First-principles data

Task: estimate the PBEsol result for PdFe in C2/m.
Answer: density of states within about 0.2 eV of the Fermi level 0.662 states/eV per atom, mean Fermi velocity 3.777 10⁵ m/s, spin polarisation near the Fermi level -59.44 % and largest spin moment on one atom 2.864 μB
Experiment gives PdFe (CuAu (L1_0) type, ordered, P4/mmm) an ordered moment of 2.9 μB (for Fe, extrapolated to 0 K, neutron diffraction and magnetization).

Q: What does rSCAN give for CdAl in Pm-3m, cubic?
A: The density of states within about 0.2 eV of the Fermi level is 0.404 states/eV per atom.